Calculated properties

According to TASK, oxygen vacancy near the a-La<sub>2</sub>O<sub>3</sub>/a-HfO<sub>2</sub> interface (0.4 Å into the amorphous La2O3 from interface 2, at a site bonded to 1 Hf + 3 La) (remark: one site in one model; the same calculation in HSE06 missed its lab check) has a (+1/0) charge transition level above the VBM of amorphous La<sub>2</sub>O<sub>3</sub> of 3.65 eV.

At the TASK level, oxygen vacancy near the a-La<sub>2</sub>O<sub>3</sub>/a-SiO<sub>2</sub> interface (4.0 Å into the amorphous La2O3 from interface 2, at a site bonded to 4 La) (remark: one site in one model; the same calculation in HSE06 missed its lab check) shows a (0/-1) charge transition level above the VBM of amorphous La<sub>2</sub>O<sub>3</sub> of 3.77 eV.